[r2SCAN with HSE06 band edges + a polaron self-interaction correction] α-quartz GeO2, Ce on Ge's site (remark: not checked against measurements): E_ZPL (electron capture, initial charge +1) = 3.95 eV, structural relaxation energy after a defect of charge +1 captures an electron = 1.50 eV, mean phonon energy of the q → q − 1 electron-capture transition with q = +1 = 45 meV, classical CC-diagram barrier to nonradiative electron trapping by a defect of charge +1 = 1.00 eV, FWHM at 300 K of the luminescence from electron capture by a centre of charge +1 = 0.73 eV
[HSE06 on r2SCAN+rVV10 geometries] Y,Mo co-doped antipolar orthorhombic Pbca HfO2 with 6.25% Y and 3.12% Mo on the cation sites, stress-free, one quasi-random Hf29Y2MoO64 cell (remark: not checked against measurements): theoretical band gap Eg (counting any defect levels) = 3.19 eV
[DFT-HSE06] O interstitial close to the Ge(001)/HfO2 interface, 1.1 Å into the Ge from interface 1, the upper (001) face of Ge against HfO2, bonded to 2 Ge at charge +2, bonded to 1 Ge + 1 Hf at charge -2 (remark: one site in one model; includes a wider rearrangement of the stack; not converged with the cell's size; this method missed its lab check): effective correlation energy U_eff at charge state +1 = -0.77 eV
[r2SCAN+rVV10 on rescaled rev-vdW-DF2 geometries] substitutional Nb at a lattice site 3.4 Å below the ferromagnetic Ni(100) surface (remark: the same calculation in rev-vdW-DF2 missed its lab check on pure metals): substitution energy of Nb for Ni relative to solid Nb and ferromagnetic bulk Ni = -0.28 eV, ΔE_seg (this site minus the equivalent site at 5.2 Å depth) = 0.09 eV
[r2SCAN on PBEsol geometries] iridium (Ir) (space group Fm-3m), arsenic atoms randomly occupying iridium lattice sites, 12.0 per 100 lattice sites: DOS at EF = 0.88 states/(eV atom)
[PBEsol + Landauer transport] Ni at the (11-24)[1-100] symmetric tilt grain boundary in hcp Ru, substituting for Ru, 1.55 solute atoms per nm² (remark: the same calculation in r2SCAN missed its lab check on pure metals' clean boundaries; may not be converged): additional specific resistance due to the solute = -0.001 fΩ m², RA = 0.740 fΩ m², mean probability of electron backscattering at the interface = 56.5 %, Landauer conductance per unit area = 0.7631 ×10¹⁵ S/m²
[DD-r2SCAN + one-dimensional multiphonon theory with HSE06 coupling] beta-silicon nitride (space group P63/m), defect pair of oxygen on the nitrogen site and boron on the silicon site (O_{N}–B_{Si}), on the N site with 3 Si neighbours at a mean 1.73 Å, net spin 0 μB at charge 0 and 1 μB at charge -1 (remark: one charge is never the lowest (negative U); such values missed their lab check badly, and real capture can be far faster): σn(T = 300 K) for direct multiphonon capture of an electron at a defect of charge 0 = 2.1e-14 cm²
[PBEsol on r2SCAN+rVV10 geometries] ferroelectric o-phase (Pca21) HfO2 (001) layer between two grounded Mo (110) contacts, 8 cation planes thick, bcc Mo strained to fit the film, abrupt single-domain model, polarization counted from cubic fluorite, with 1/2 N added for each outermost cation at its top interface, polarized toward the top interface (remark: not checked against measurements): top-interface n-type SBH change from its stoichiometric value = -0.50 eV
[RPBE] 3-atom Ti nanocluster on Mo(110) with O occupying threefold hollows in a (2×1) superstructure at 50% of a monolayer, lowest form found, including any reaction with the surface (remark: the same calculation in r2SCAN+rVV10 missed its lab check; it reacts with the surface, and a lower structure may well be missing): energy released per atom when isolated adatoms aggregate into the cluster (positive if exothermic) = 0.93 eV, ΔE per atom relative to bulk metal = -1.13 eV, cluster binding energy per atom with respect to atoms in vacuum (> 0 if bound) = 5.94 eV
[ωB97M-V/C-PCM//B3LYP-D4] Ge–Si bond oxidation by peracetic acid in water (Ge(SiH3)(OH)F–SiH3 cluster model of SiGe), 3 further explicit waters, etchant at 1 mol/L, multistep oxidation (remark: this method missed its lab check; the change with temperature is unreliable; ωB97M-V's barriers for Ge and SiGe are far above those from measured etch rates): per-bond log10 TST rate (rate in s⁻¹) for 1 M etchant at T = 80 °C = -0.4
[r2SCAN+rVV10] SiO2(101) (α-cristobalite, 4.9 single silanols/nm²), reaction O-Ga(NMe2)2* + NH3 → O-Ga(NH2)(NMe2)* + HNMe2 (co-reactant's ligand exchange; following O-H* + Ga(NMe2)3 → O-Ga(NMe2)2* + HNMe2; the grafted Ga is bonded to one O and one OH of the surface), 1.63 nm² cell (remark: the saddle covers only a later part of the step; so low a frequency is only rough): TS imaginary frequency (lower bound) = 100 cm-1
[harmonic transition-state theory on r2SCAN+rVV10//rev-vdW-DF2] the reaction Rh(acac)(cod)* → Rh(cod)* + acac* on Rh(211), acac: acetylacetonate, cod: 1,5-cyclooctadiene (remark: the same calculation in rev-vdW-DF2 missed its lab check on barriers; the barrier may be too low, as DFT didn't follow the whole path; the slab's lower magnetic state isn't used): log10 of the forward rate constant in s⁻¹ at 200 °C = 9.2, log10 of the forward rate constant in s⁻¹ at 300 °C = 9.7, log10 of the forward rate constant in s⁻¹ at 400 °C = 10.1, log10 of the reverse rate constant in s⁻¹ at 300 °C, per site at unit coverages = 2.7